First-principles data

DD-r2SCAN gives a tungsten–aluminum defect pair (W_{Hf}–Al_{Hf}) in monoclinic hafnium(IV) oxide (ground-state structure at each charge state q) (remark: not checked against measurements) a relaxation volume in charge state +1 with the Fermi level at the valence band maximum of -9.9 Å^3, a relaxation volume of the defect with charge +1, electron chemical potential at the CBM of -8.7 Å^3, a dE_f/dε_∥ ((001) biaxial strain, tension positive, charge state +1, E_F = E_VBM) of 320 meV/% and a ∂E_form/∂ε for [100] uniaxial loading with free lateral relaxation, tensile strain positive, charge +1, Fermi energy at the VBM of 108 meV/%.
r2SCAN gives a phosphorus–nitrogen defect pair (P_{C}–N_{C}) in 4H-carborundum (ground-state structure at each charge state q) (remark: not checked against measurements) a relaxation volume of the defect with charge 0 of 10.7 Å^3, a dE_f/dε for biaxial strain in the (001) plane, tension positive, q = 0 of -305 meV/%, a strain derivative of the defect formation energy for uniaxial stress along [100] (tensile strain positive), charge state 0, minimum over defect orientations of -138 meV/% and a rate of change of the formation energy with uniaxial-stress tensile strain along [100], q = 0, highest value over orientations of -90 meV/%.